First-principles data

formula & case & functional & remark & stable charge state q at E$_{F}$ = E$_{V}$ (amorphous InGaZnO$_{4}$) [e] & charge state of lowest formation energy at the conduction band minimum of amorphous InGaZnO$_{4}$ [e] \\
\hline
V_O–S complex near the a-SiO$_{2}$/a-InGaZnO$_{4}$ interface, model 2 & 6.6 Å into the amorphous InGaZnO4 from interface 1 & r²SCAN & one site in one model; shallow levels aren't counted & 2 & 0.00 \\
O vacancy with 2 added H atoms near the amorphous Al$_{2}$O$_{3}$/amorphous InGaZnO$_{4}$ interface & 0.7 Å into the amorphous InGaZnO4 from interface 2 & HISS & one site in one model; shallow levels aren't counted; the passivant doesn't stay bonded at the defect; its depth differs with its charge & 4 & 2 \\